First-principles data

SiO2/GaN(1-100), Si atom (bonded to 1 H at 1.44 Å and 3 O at 1.59 to 1.60 Å; bonded to the added H; 1.9 Å into the amorphous SiO2 from the interface) at an N vacancy with added 2 H (charge 0; spin moment 1 μB; 0.3 Å into the amorphous SiO2 from the interface) in a stack by HSE06 ΔSCF (remark: atoms' shifts narrowly missed their lab check; one small model of the interface; the mean of any spin-split line; atoms move off their sites; a lower structure may be missing; the frozen core made Si's shifts 12% too large in test molecules) => Si 2p BE shift vs. the same atom without the defect -0.27 eV
Cl substituting for an outer S atom in free-standing monolayer TiS3 by hybrid DFT (HSE06) => largest stable q (signed) 1 e, most negative thermodynamically stable charge -1 e